First-principles data

Formula; Space group; Functional; Remark; Result
Mg3HgSTe3; P3m1; HSE12; -; "calculated smallest direct gap 1.637 eV; hole mass (harmonic mean over directions) 0.295 m_e"
SnGe2Br6; C2/m; r2SCAN+rVV10; -; volume 30.8 Å³/atom
LiScSSe; R3m; r2SCAN; -; formation energy -1.90 eV/atom
Sn2Cu; Fm-3m; LDA; doubtful; "density of states within about 0.2 eV of the Fermi level 0.488 states/eV per atom; mean Fermi velocity 10.89 10⁵ m/s"